crystal  case  theory  remark  result
monoclinic (P21/c) ZrO2 with Si on 6.25% of the cation sites  clamped to the polar phase's (001) plane at -1% biaxial strain, in its own lowest orientation, one quasi-random Zr30Si2O64 cell  r²SCAN  not checked against measurements; the monoclinic phase is strongly distorted  ⟨ε^S⟩, static relative permittivity 19.5; static permittivity normal to the film at fixed strain, with its long axis along the film's normal and its twofold axis in the film's plane 17.5; ε$_{∞}$ (mean) 4.73; lowest principal static dielectric constant at constant strain 16.9; intermediate principal value of the clamped static dielectric tensor 18.7; largest principal static relative permittivity ε^S 22.8
HfO$_{2}$:Sc,P (9.38 and 9.38 cat%, respectively) in the monoclinic P21/c phase  fully relaxed Hf$_{26}$Sc$_{3}$P$_{3}$O$_{64}$ supercell, one special quasi-random structure  r2SCAN+rVV10  -  ⟨ε^S⟩, static relative permittivity 16.8; lowest principal static dielectric constant at constant strain 14.8; intermediate principal value of the clamped static dielectric tensor 16.1; largest principal static relative permittivity ε^S 19.6
Tm-doped, O-deficient tetragonal HfO$_{2}$ (P42/nmc) with Tm on 12.5% of cation sites and compensating vacancies on 3.12% of O sites  fully relaxed Hf$_{28}$Tm$_{4}$O$_{62}$ supercell, one special quasi-random structure  GGA-PBEsol  the same calculation in r2SCAN+rVV10 missed its lab check; the tetragonal cell is distorted, and is tetragonal only on average; the cell is held, and may deform if free; nearer to cubic than to tetragonal  ⟨ε^S⟩, static relative permittivity 28.9; lowest principal static dielectric constant at constant strain 25.9; intermediate principal value of the clamped static dielectric tensor 28.9; largest principal static relative permittivity ε^S 31.9
HfO$_{2}$:Mg (Pca2₁, 3.12% cation-site substitution, 1.56% of O sites vacant for charge balance)  (001) film, ε$_{xx}$ = ε$_{yy}$ = -2%, single SQS cell (Hf$_{31}$MgO$_{63}$)  r²SCAN  not checked against measurements  ⟨ε^S⟩, static relative permittivity 19.9; out-of-plane static relative permittivity of the film, strain-clamped 21.4; ε$_{∞}$ (mean) 4.65; static dielectric constant for E ∥ a (long axis), clamped cell 17.6; ε$_{22}$^S (static) 20.6; static relative permittivity ε$_{r}$ along the polar c-axis at constant strain 21.4
ZrO$_{2}$:Y (Pca2₁, 6.25% cation-site substitution, 1.56% of O sites vacant for charge balance)  (111) film, ε$_{xx}$ = ε$_{yy}$ = -2%, single SQS cell (Zr$_{30}$Y$_{2}$O$_{63}$)  DFT-LDA  not checked against measurements  ⟨ε^S⟩, static relative permittivity 24.7; out-of-plane static relative permittivity of the film, strain-clamped 24.8; ε$_{∞}$ (mean) 5.41; static dielectric constant for E ∥ a (long axis), clamped cell 20.2; ε$_{22}$^S (static) 25.1; static relative permittivity ε$_{r}$ along the polar c-axis at constant strain 28.7
tetragonal (P42/nmc) ZrO2 with Y on 3.12% of the cation sites and Ta on 3.12% of the cation sites  stress-free, one quasi-random Zr30YTaO64 cell  r²SCAN  the same calculation in r2SCAN+rVV10 missed its lab check; functionals disagree widely  ⟨ε^S⟩, static relative permittivity 94.0; lowest principal static dielectric constant at constant strain 19.8; intermediate principal value of the clamped static dielectric tensor 82.1; largest principal static relative permittivity ε^S 180.2
polar orthorhombic (Pca21) HfO2 with Sc on 3.12% of the cation sites and Ta on 3.12% of the cation sites  stress-free, one quasi-random Hf30ScTaO64 cell  DFT-LDA  -  ⟨ε^S⟩, static relative permittivity 21.4; static dielectric constant for E ∥ a (long axis), clamped cell 19.3; ε$_{22}$^S (static) 23.7; static relative permittivity ε$_{r}$ along the polar c-axis at constant strain 21.2
HfO$_{2}$:Fe (Pca2₁, 18.8% cation-site substitution, 4.69% of O sites vacant for charge balance)  fully relaxed Hf$_{26}$Fe$_{6}$O$_{61}$ supercell, one special quasi-random structure  HSE  -  ⟨ε^S⟩, static relative permittivity 23.0; static dielectric constant for E ∥ a (long axis), clamped cell 19.2; ε$_{22}$^S (static) 23.6; static relative permittivity ε$_{r}$ along the polar c-axis at constant strain 26.2
P21/c Hf$_{0.5}$Zr$_{0.5}$O$_{2}$ with 3.12% of the cations replaced by Sr, charge-balanced by O vacancies at 1.56% site concentration  in-plane cell vectors of the polar phase's (111) plane scaled by +1% biaxial strain, own orientation of lowest energy, one special quasi-random Zr$_{16}$Hf$_{15}$SrO$_{63}$ cell  r²SCAN  not checked against measurements  ⟨ε^S⟩, static relative permittivity 20.2; clamped out-of-plane static dielectric constant, long axis tilted ~55° and 2-fold axis ~55° from the film normal, the normal lying within the obtuse angle 21.9; ε$_{∞}$ (mean) 4.82; lowest principal static dielectric constant at constant strain 17.5; intermediate principal value of the clamped static dielectric tensor 21.0; largest principal static relative permittivity ε^S 22.2
tetragonal (P42/nmc) Hf0.5Zr0.5O2 with La on 6.25% of the cation sites and compensating vacancies on 1.56% of the O sites  clamped to the polar phase's (111) plane at +1% biaxial strain, in its own lowest orientation, one quasi-random Hf15Zr15La2O63 cell  r²SCAN  the same calculation in r2SCAN+rVV10 missed its lab check; the tetragonal cell is distorted, and is tetragonal only on average  ⟨ε^S⟩, static relative permittivity 34.9; static κ normal to the film at fixed strain, fourfold axis about 55° off the film normal 30.2; lowest principal static dielectric constant at constant strain 20.9; intermediate principal value of the clamped static dielectric tensor 35.8; largest principal static relative permittivity ε^S 47.9
tetragonal (P42/nmc) HfO2 with Y on 12.5% of the cation sites and Ta on 12.5% of the cation sites  stress-free, one quasi-random Hf24Y4Ta4O64 cell  DFT-LDA  the same calculation in r2SCAN+rVV10 missed its lab check; the tetragonal cell is distorted, and is tetragonal only on average; functionals disagree widely  ⟨ε^S⟩, static relative permittivity 34.6; lowest principal static dielectric constant at constant strain 26.8; intermediate principal value of the clamped static dielectric tensor 38.0; largest principal static relative permittivity ε^S 38.9
Ruddlesden-Popper Ba2HfO4  (001) film at -2% biaxial strain, space group I4/mmm, the ideal Ruddlesden-Popper cell's axes a ≤ b, single domain at 0 K and fixed strain  GGA-PBEsol  not checked against measurements  mean zero-frequency dielectric permittivity ε(0) 27.6; total (electronic + ionic) out-of-plane dielectric constant 22.6; static dielectric tensor component ε$_{aa}$ 30.1; static permittivity ε$_{b}$ 30.1; c-axis static dielectric constant 22.6